Calculated properties

Within HSE06+D3(BJ), S$_6$Sn$_2$Te (space group P-31m, trigonal) is found to have a calculated band gap of 1.38 eV. Within hybrid DFT (HSE06), O$_5$Sn$_4$ (space group C2/m, monoclinic) is found to have a calculated band gap of 0.00 eV.